Calculated properties

When monoclinic Cu2ZnSiTe2Se2 (C2) is calculated with a search for surface states (r2SCAN), the surface band gap (semilocal DFT) is 0.00 eV. When InAl2N3 (Cmc21) is calculated with a search for surface states (r2SCAN) (remark: may differ on a face or cut of like energy), the surface band gap (semilocal DFT) is 1.84 eV. When Sn2Te5 (P1) is calculated with a search for surface states (r2SCAN+rVV10, from the crystal's gap and with no slab) (remark: with no slab calculated), the surface band gap (semilocal DFT) is 0.00 eV. When BaYAgSe3 (Cmcm) is calculated with a search for surface states (r2SCAN+rVV10) (remark: may differ on a face or cut of like energy), the surface band gap (semilocal DFT) is 1.61 eV. We ran a search for surface states (r2SCAN) on CaAl2Si2-type BaMg2As2 (P-3m1) and found that its surface band gap (semilocal DFT) is 1.44 eV. We ran a search for surface states (r2SCAN) on PbSb2O6-type CaSb2O6 (P-31m) and found that its surface band gap (semilocal DFT) is 3.49 eV. We ran a search for surface states (r2SCAN) on rhombohedral CuTaO3 (copper tantalum oxide) (R-3c) and found that its surface band gap (semilocal DFT) is 0.90 eV. We ran a search for surface states (r2SCAN+rVV10) on rhombohedral Ge8Te7Se (R3m) (remark: a learned potential puts a cut that couldn't be used 0.08 J/m² lower; a narrow gap among heavy atoms, without spin-orbit coupling) and found that its surface band gap (semilocal DFT) is 0.43 eV. We ran a search for surface states (r2SCAN) on ZrMo2O8 (C2/c) (remark: may differ on a face or cut of like energy) and found that its surface band gap (semilocal DFT) is 3.24 eV. When tetragonal Cu2GaAlSe4 (copper gallium aluminum selenide) (I-4) is calculated with a search for surface states (r2SCAN) (remark: may differ on a face or cut of like energy), the surface band gap (semilocal DFT) is 0.97 eV. We ran a search for surface states (r2SCAN+rVV10) on orthorhombic Tb2Se3 (terbium selenide) (Pnma) (remark: may differ on a face or cut of like energy; 4f levels left out) and found that its surface band gap (semilocal DFT) is 0.58 eV. We ran a search for surface states (r2SCAN) on Cu2InAlSe4 (I-4) (remark: may differ on a face or cut of like energy) and found that its surface band gap (semilocal DFT) is 0.70 eV. When CuCd2GaTe4 (I-42m) is calculated with a search for surface states (r2SCAN) (remark: may differ on a face or cut of like energy), the surface band gap (semilocal DFT) is 0.77 eV. We ran a search for surface states (r2SCAN+rVV10) on orthorhombic AgGaTeSe (I212121) (remark: may differ on a face or cut of like energy) and found that its surface band gap (semilocal DFT) is 0.81 eV. We ran a search for surface states (r2SCAN) on LaYO2(O2) (Cm) and found that its surface band gap (semilocal DFT) is 3.64 eV. We ran a search for surface states (r2SCAN) on double perovskite Sr2MgUO6 (remark: may differ on a face or cut of like energy) and found that its surface band gap (semilocal DFT) is 1.54 eV.